Relaxed structures from a DFT study of N on S's site beside N on S's site across the layer in free-standing monolayer 2H-MoS2

They can include metastable forms and reference structures, such as a clean host or a free molecule. Learned potentials proposed many of the starting structures, and made any amorphous part.

A slab (Mo36N2S70, charge +1, net moment 1 μB), relaxed in HSE06:
108
Lattice="18.902 0 0 -9.451 16.3696 0 0 0 19" pbc="T T F"
S 3.139 1.84 7.932
S 6.3 1.822 7.948
S 15.767 1.831 7.942
S -1.583 4.546 7.932
S 1.588 4.527 7.932
S 3.153 7.274 7.948
S -6.298 12.728 7.95
S 6.305 12.728 7.95
S -7.881 15.454 7.932
S 7.894 15.467 7.942
S 9.448 1.819 7.951
S 12.6 1.824 7.95
S 7.877 4.547 7.95
S 11.023 4.547 7.951
S 4.731 4.55 7.957
S 14.168 4.554 7.954
S -3.152 7.279 7.95
S 0.003 7.255 7.959
S 6.302 7.275 7.95
S 9.449 7.274 7.951
S 12.599 7.278 7.95
S -4.725 10.004 7.951
S -1.573 10.001 7.952
S 1.576 9.998 7.952
S 4.724 10.001 7.951
S 7.874 10 7.951
S 11.028 9.999 7.95
S -3.152 12.735 7.952
S -0.001 12.731 7.953
S 3.153 12.732 7.952
S 9.453 12.721 7.954
S -4.742 15.473 7.959
S -1.58 15.464 7.953
S 1.576 15.462 7.952
S 4.729 15.462 7.955
N -0.008 1.814 8.753
Mo 3.119 0.022 9.5
Mo 6.295 0.009 9.5
Mo 9.451 0.001 9.5
Mo 12.605 0.009 9.499
Mo 15.758 0.003 9.499
Mo 4.728 2.725 9.5
Mo 7.874 2.729 9.5
Mo 11.023 2.728 9.499
Mo 14.183 2.724 9.499
Mo -1.61 2.788 9.499
Mo 1.62 2.755 9.5
Mo 0.004 5.419 9.5
Mo 3.149 5.46 9.5
Mo 6.306 5.459 9.5
Mo 9.451 5.456 9.5
Mo 12.597 5.461 9.499
Mo 15.744 5.462 9.499
Mo -4.726 8.185 9.5
Mo -1.575 8.18 9.5
Mo 1.58 8.175 9.5
Mo 4.726 8.182 9.5
Mo 7.875 8.184 9.5
Mo 11.024 8.183 9.5
Mo -6.3 10.912 9.499
Mo -3.151 10.913 9.5
Mo 0.002 10.91 9.5
Mo 3.152 10.912 9.499
Mo 6.299 10.91 9.499
Mo 9.453 10.906 9.499
Mo -4.73 13.644 9.5
Mo -1.577 13.644 9.5
Mo 1.576 13.642 9.499
Mo 4.735 13.639 9.499
Mo 7.876 13.648 9.499
Mo 11.027 13.632 9.499
Mo -9.417 16.309 9.499
N -0.008 1.814 10.246
S 9.449 1.819 11.048
S 12.6 1.824 11.048
S 7.877 4.548 11.05
S 11.023 4.546 11.048
S 4.731 4.55 11.043
S 14.168 4.553 11.044
S -3.152 7.279 11.049
S 0.003 7.255 11.041
S 6.302 7.276 11.05
S 9.449 7.274 11.048
S 12.599 7.278 11.049
S -4.725 10.004 11.048
S -1.573 10.001 11.047
S 1.576 9.998 11.047
S 4.724 10.001 11.048
S 7.874 10.001 11.048
S 11.027 9.999 11.049
S -6.298 12.728 11.049
S -3.152 12.735 11.047
S 0 12.732 11.046
S 3.153 12.732 11.046
S 6.305 12.728 11.048
S 9.453 12.721 11.044
S -4.742 15.472 11.041
S -1.579 15.464 11.047
S 1.577 15.462 11.046
S 4.73 15.462 11.043
S 3.139 1.839 11.068
S 6.301 1.822 11.053
S 15.766 1.83 11.056
S -1.584 4.545 11.067
S 1.587 4.527 11.068
S 3.153 7.274 11.052
S -7.882 15.453 11.067
S 7.893 15.467 11.056

A slab (Mo36N2S70, charge +1, net moment 1 μB), relaxed in rev-vdW-DF2:
108
Lattice="19.0201 0 0 -9.5101 16.4719 0 0 0 19" pbc="T T F"
S 3.162 1.846 7.92
S 6.343 1.832 7.931
S 9.51 1.83 7.934
S 12.678 1.831 7.93
S 15.86 1.845 7.919
S -1.592 4.562 7.919
S 1.594 4.562 7.919
S 4.762 4.579 7.941
S 7.928 4.576 7.932
S 11.094 4.576 7.932
S 14.26 4.579 7.94
S -3.171 7.323 7.931
S 0.001 7.305 7.941
S 3.173 7.323 7.931
S 6.342 7.323 7.932
S 9.511 7.321 7.934
S 12.68 7.323 7.932
S -4.754 10.067 7.934
S -1.584 10.064 7.934
S 1.585 10.063 7.934
S 4.755 10.066 7.934
S 7.925 10.065 7.932
S 11.097 10.065 7.932
S -6.339 12.81 7.93
S -3.172 12.814 7.934
S 0.001 12.812 7.935
S 3.173 12.814 7.933
S 6.34 12.809 7.93
S 9.511 12.805 7.939
S -7.941 15.558 7.919
S -4.769 15.566 7.941
S -1.587 15.559 7.934
S 1.588 15.558 7.933
S 4.769 15.565 7.94
S 7.943 15.558 7.918
N 0.001 1.831 8.724
Mo 3.143 0.016 9.5
Mo 6.337 0.006 9.5
Mo 9.511 0 9.5
Mo 12.684 0.006 9.499
Mo 15.877 0.016 9.499
Mo 4.76 2.74 9.501
Mo 7.925 2.746 9.5
Mo 11.096 2.746 9.5
Mo 14.262 2.74 9.499
Mo 1.628 2.771 9.5
Mo 17.393 2.771 9.5
Mo -3.167 5.498 9.5
Mo 0.001 5.46 9.5
Mo 3.168 5.498 9.501
Mo 6.346 5.494 9.5
Mo 9.511 5.49 9.5
Mo 12.676 5.494 9.5
Mo -4.754 8.236 9.5
Mo -1.587 8.231 9.5
Mo 1.589 8.231 9.5
Mo 4.756 8.236 9.5
Mo 7.925 8.237 9.5
Mo 11.097 8.237 9.5
Mo -6.34 10.982 9.5
Mo -3.169 10.982 9.5
Mo 0.001 10.979 9.5
Mo 3.17 10.982 9.5
Mo 6.341 10.982 9.5
Mo 9.511 10.976 9.5
Mo -7.917 13.726 9.5
Mo -4.761 13.728 9.5
Mo -1.586 13.729 9.5
Mo 1.588 13.728 9.5
Mo 4.762 13.727 9.499
Mo 7.919 13.726 9.499
Mo 9.511 16.423 9.5
N 0.001 1.831 10.276
S 3.161 1.845 11.081
S 6.343 1.831 11.07
S 9.511 1.83 11.066
S 12.679 1.831 11.069
S 15.86 1.844 11.08
S -1.592 4.561 11.08
S 1.594 4.561 11.082
S 4.762 4.58 11.061
S 7.928 4.576 11.068
S 11.094 4.576 11.068
S 14.26 4.579 11.06
S -3.171 7.323 11.069
S 0.001 7.305 11.06
S 3.172 7.323 11.07
S 6.342 7.323 11.068
S 9.511 7.321 11.066
S 12.68 7.323 11.068
S -4.754 10.067 11.066
S -1.584 10.064 11.066
S 1.585 10.064 11.066
S 4.755 10.067 11.066
S 7.925 10.065 11.068
S 11.097 10.065 11.068
S -6.339 12.81 11.069
S -3.172 12.814 11.066
S 0.001 12.812 11.065
S 3.173 12.814 11.066
S 6.34 12.81 11.069
S 9.51 12.805 11.059
S -7.942 15.557 11.08
S -4.769 15.565 11.06
S -1.587 15.558 11.066
S 1.589 15.558 11.066
S 4.769 15.565 11.058
S 7.942 15.558 11.08
